{"compound": "orthorhombic iridium monosilicide (IrSi)", "space_group": "Pnma, no. 62", "system": "0.2 at.% Ir-rich", "method": "r2SCAN + dilute-defect thermodynamics", "remark": "this method missed its lab check on diffusion in compounds; the perfect crystal would probably distort at 0 K; a lower path may exist; the crystal distorts easily, so it may depend on the cell; may not be converged with the cell's size", "effective activation energy for Si interstitial-mediated diffusion along the a axis at 300 °C (formation + migration) [eV]": 5.28}
{"compound": "cubic trinickel silicide (Ni3Si)", "space_group": "Pm-3m, no. 221", "system": "0.2 at.% Si-rich", "method": "RPBE + dilute-defect thermodynamics", "remark": "the same calculation in r2SCAN missed its lab check on diffusion in compounds; uses lower magnetic states in which it wasn't relaxed", "E_a = E_f + E_m for diffusion by the Si interstitial mechanism at 300 °C, effective value [eV]": 3.08}